DFT results

Task: estimate the HSE06 result for tetragonal Sc$_{2}$ZrZn (P4/mmm).
Answer: mean Fermi velocity 2.850 10⁵ m/s

Q: What does rSCAN give for cubic MgHfPdIn (F-43m) (remark: doubtful)?
A: The mean Fermi velocity is 6.171 10⁵ m/s.